Calculated properties

PET-OMat-S (machine-learned potential) predicts that ZnCd₃SSe₂Te in Cm (+1% uniaxial strain parallel to [010]) has a minimum optical phonon frequency ω_min at the Γ point (imaginary modes negative) of 33.11 cm⁻¹.